At the r2SCAN+rVV10 level, monoclinic C8H20I4N2O2Pb in #15 shows a mean Bader basin volume (N) of 10.3 Å³, a mean Bader basin volume (H) of 6.0 Å³, a mean Bader basin volume (Pb) of 26.5 Å³, a mean Bader basin volume (C) of 7.7 Å³, a mean Bader basin volume (O) of 14.8 Å³ and a mean Bader basin volume (I) of 51.4 Å³. According to r²SCAN, rhombohedral Mg3Ni2Sn2 intermetallic in #166 has a mean Bader basin volume (Mg) of 6.6 Å³, a mean Bader basin volume (Ni) of 23.4 Å³ and a mean Bader basin volume (Sn) of 28.7 Å³.